{"compound": "barium metatantalate", "space_group": "P-31m", "method": "HSE06+BSE", "exciton binding energy (lowest direct state) [eV]": 1.143, "optical gap (lowest bright exciton) [eV]": 4.889, "refractive index at 589 nm including excitonic effects": 2.089}
{"compound": "silica", "space_group": "Ama2", "experiment": "SiO2 (amorphous): refractive index = 1.45 (infrared); SiO2 (α-quartz, P3121): exciton binding energy = 0.6 eV (single crystal, approximate, absorption edge minus first exciton peak)", "method": "HSE06+BSE", "exciton binding energy (lowest direct state) [eV]": 1.489, "refractive index at 589 nm including excitonic effects": 1.508}